With hybrid DFT (HSE06), we obtain for ordered Nb3Al0.5Ga0.5 (space group Pm-3) a density of states N(E) averaged over approximately E_F ± 0.2 eV of 0.869 states/eV per atom.